First-principles data

Q: What does r2SCAN+rVV10 give for C$_6$H$_{12}$N$_2$S$_2$ (space group P2$_1$/c)?
A: The number of electrons in occupied 2p states per C atom is 2.9, the occupied C 2p band centre relative to the VBM is -5.65 eV, the number of electrons in occupied 1s states per H atom is 0.7, the occupied H 1s band centre relative to the VBM is -6.02 eV, the number of electrons in occupied 2p states per N atom is 3.8 and the occupied N 2p band centre relative to the VBM is -4.64 eV.